Calculated properties

Within r2SCAN+rVV10, orthorhombic Bi$_2$WO$_6$ (Aea2) is found to have a net moment of 0.00 μB/atom.
chalcopyrite AgAlTe$_2$ was studied in r2SCAN, where its electron-phonon coupling λ with 0.1 holes per atom in r2SCAN equals 0.53, its logarithmic mean energy of the phonons that couple with 0.1 holes per atom in r2SCAN equals 6.1 meV, its superconducting temperature by anisotropic theory with 0.1 holes per atom in r2SCAN equals 1.0 K and its superconducting temperature with 0.1 holes per atom in r2SCAN equals 0.9 K.
monoclinic CaNiAs$_2$O$_7$ (P2$_1$/c) was studied in r2SCAN+U, where its density equals 4.20 g/cm³ and its energy above competing phases equals 19 meV/atom.
monoclinic SnSi$_2$O$_6$ (C2/c) was studied in G0W0 with spin-orbit coupling, where its calculated band gap equals 6.68 eV.